Simulation summary

CdLu2S4 thiospinel by MACE-MPA-0 (machine-learned potential) -> shear modulus (VRH average) 21.79 GPa, isotropic Young's modulus in the Voigt–Reuss–Hill (VRH) scheme 58.86 GPa, C11 86.81 GPa, C12 54.90 GPa, C44 26.86 GPa, ν_VRH 0.350